Calculated properties

PBE+D3(BJ) predicts that orthorhombic InLiAg6S4 (I222) (remark: doubtful: it includes the strain energy of another functional's geometry) has an energy relative to the composition-weighted average of Ag3LiS2 and Ag3InS2 in their Ibam forms of -3.139 meV atom⁻¹.